amorphous InGaZnO4 of low density (5.53 g/cm³), O atom (bonded to 1 In, 1 Ga and 1 Zn at 1.80 to 2.12 Å), defect-free, quenched sample 5 by r²SCAN (remark: such values missed their lab check; a learned potential made the glass; the sign means little, as η is near 1) => quadrupole coupling C_Q of ¹⁷O 3.20 MHz, field-gradient asymmetry η 1